Simulation summary

Q: What does r2SCAN+rVV10 give for the reaction Na-O + NH3 → Na-NH2 + H-O of one molecule with one Na-O bond in amorphous phase of Na₂Si₂O₅ (typical Na–O bond of 2.33 Å, with 5 O around the attacked Na and 1 Si plus 3 Na on the leaving O, at angles of 94°, 101° and 113° to the bond, after reaction) (remark: a learned potential made the glass; other bonds change too; the attacked bond doesn't fully break)?
A: The distance from the attacked Na to the leaving O is 2.48 Å, the distance from the attacked Na to the molecule's N is 2.27 Å, the distance from the molecule's N to the transferred H is 4.16 Å and the distance from the leaving O to the transferred H is 0.98 Å.